Computed values

Formula & System & Functional & Remark & Log10 of the net rate per site in s⁻¹, ignoring competing reactions (150 °C) & Log10 of the net rate per site in s⁻¹, ignoring competing reactions (250 °C) & Log10 of the net rate per site in s⁻¹, ignoring competing reactions (350 °C) \\
\hline
Si(100)-2×1 fully covered by H–Si–Si–OH dimers with the same orientation along the row & reaction O-[C3H9Si]* + HfCl4 → O-HfCl3* + [C3H9Si]Cl at a full inhibitor layer of (dimethylamino)trimethylsilane (bound by SiMe3(NMe2) + H* → SiC3H9* + C2H7N; 3.4 per nm²), less one molecule per cell,, cell footprint 1.18 nm², gas pressure set to 10 Pa & transition-state theory on r²SCAN+rVV10 & not checked against measurements; with estimated vibrations & -15.3 & -12.6 & -10.7 \\